First-principles data

crystal & symmetry & functional & V/N [Å³/atom] \\
\hline
In4MgPd2Sr & Immm & SevenNet-0 (machine-learned potential) & 23.7 \\